At the r²SCAN+D3(BJ) level, AgS<sub>2</sub>Y (space group P2/m) (remark: doubtful: it includes the strain energy of another functional's geometry) shows an E<sub>form</sub> of -1.63 eV/atom.